crystal & symmetry & theory & result \\
\hline
CsCrSn$_{2}$Br$_{8}$ & P$\bar{1}$, No. 2 & HSE & largest absolute integrated magnetization in any Cr atomic sphere 2.92 Bohr magnetons \\
RbTl$_{2}$NbBr$_{8}$ & P2/m, No. 10 & r2SCAN+rVV10 & principal EFG component V$_{zz}$ at the Rb site -3.21 ×10²¹ V/m²; quadrupole asymmetry parameter for rubidium 0.31; Rb quadrupolar coupling magnitude 10.4 MHz; highest Rb NQR frequency 5.27 MHz; principal EFG component V$_{zz}$ at the Tl site 14.1 ×10²¹ V/m²; quadrupole asymmetry parameter for thallium 0.81 \\
Cd(NH$_{3}$)$_{2}$F$_{2}$ & C2/m, No. 12 & r2SCAN+rVV10 & principal EFG component V$_{zz}$ at the Cd site -16.0 ×10²¹ V/m²; quadrupole asymmetry parameter for cadmium 0.42; principal EFG component V$_{zz}$ at the N site -5.14 ×10²¹ V/m²; quadrupole asymmetry parameter for nitrogen 0.23; N quadrupolar coupling magnitude 2.54 MHz; highest N NQR frequency 2.05 MHz \\
Y$_{5}$Mg$_{4}$Al$_{4}$ & I4/m, No. 87 & r²SCAN & Y 4d projected DOS at the Fermi level (states/eV per Y atom) 0.96; Al 3p projected DOS at the Fermi level (states/eV per Al atom) 0.44 \\